Calculated properties

## melt-quenched amorphous InGaZnO4 (quench rate 3 K/ps), O atom (neighbours Ga at 1.87 Å (which has 5 O), Zn at 1.95 Å (4 O), In at 2.18 Å (6 O); 3.51 Å from the defect) at an O vacancy holding one H (charge -1; as H on metal; the missing O was bonded to 1 In, 1 Ga and 1 Zn; nearest metals In at 1.7 Å, Ga at 1.8 Å, Zn at 2.1 Å, Zn at 2.8 Å and Ga at 3.1 Å)
r²SCAN results
remark: such values missed their lab check; a learned potential made the glass; metals trap two of the electrons, and in HSE06 such forms are almost never as stable as charge +1
C_Q(¹⁷O): 2.99 MHz
quadrupolar asymmetry parameter η_Q: 0.29